formula & space group & system & functional & remark & result \\
\hline
cubic rubidium auride & Pm-3m & Pt_Au, 25% Pt & DFT-HSE06 & doubtful: the moment doesn't fit the electron count, so bands are partly filled on this k-mesh & computed energy separation between the highest filled and lowest empty states 0.000 eV; total magnetic moment per cell 0.556 μB; maximum atom-resolved spin moment 0.338 μB \\
graphite (carbon) & P63/mmc & - & PBE0 & - & computed energy separation between the highest filled and lowest empty states 0.000 eV \\
HfSeTe & - & S substituting for Se in a sheet, 1 in 12 & BLYP & - & computed energy separation between the highest filled and lowest empty states 0.020 eV \\
Ga5As3Sb2 & Cm & neutral As vacancy (site 3 of 3), 30-atom cell & DFT-r2SCAN & doubtful: the moment doesn't fit the electron count, so bands are partly filled on this k-mesh & computed energy separation between the highest filled and lowest empty states 0.000 eV \\
monoclinic ordered MgS0.25Se0.25Te0.5 & Pm & P_Se, 1 in 4 & PBE0 & - & computed energy separation between the highest filled and lowest empty states 0.000 eV; maximum atom-resolved spin moment 0.146 μB \\
vacancy-ordered double perovskite rubidium hexaiodoplatinate & - & neutral I_i, 36-atom cell & DFT-PBE & doubtful: the moment doesn't fit the electron count, so bands are partly filled on this k-mesh & computed energy separation between the highest filled and lowest empty states 0.000 eV \\
cubic Ba4GeBr4 & P-43m & S_Br (site 2 of 2), 25% S & DFT-PBEsol & - & computed energy separation between the highest filled and lowest empty states 0.000 eV \\
monoclinic ordered InP0.5As0.5 & Pm & neutral V_As (site 3 of 3), 24-atom cell & DFT-PBE & - & computed energy separation between the highest filled and lowest empty states 0.000 eV \\
Ga7AlN2P6 & Cm & C substituting for N (next to 3 Al and 1 Ga), 1 in 6 & DFT-PBE & - & computed energy separation between the highest filled and lowest empty states 0.000 eV \\
Zr3N2O3 & Cmc21 & C substituting for N (4-fold site), 12.5% C & DFT-PBEsol & doubtful & computed energy separation between the highest filled and lowest empty states 0.399 eV \\
Al4As3Bi & P3m1 & neutral Al vacancy (site 3 of 4), 32-atom cell & DFT-PBE & - & computed energy separation between the highest filled and lowest empty states 0.000 eV \\
SnSi3Ge4 & Pmm2 & B substituting for Si (site 2 of 2), 1 in 12 & DFT-PBEsol & - & computed energy separation between the highest filled and lowest empty states 0.000 eV \\
tetragonal ordered Cd0.5Hg0.5Se & P-4m2 & under +0.5% of biaxial strain in the (001) plane & DFT-PBE & - & computed energy separation between the highest filled and lowest empty states 0.026 eV \\
trigonal InGa4AlSb6 & P3m1 & - & DFT-PBEsol & - & computed energy separation between the highest filled and lowest empty states 0.000 eV \\
orthorhombic ordered Ta0.5Nb0.5P & Imm2 & Ti_Ta, 1 in 9 & DFT (LDA) & - & computed energy separation between the highest filled and lowest empty states 0.000 eV \\
rhombohedral GST124 & R3m & Au_Ge, 1 in 4 & SCAN & - & computed energy separation between the highest filled and lowest empty states 0.000 eV \\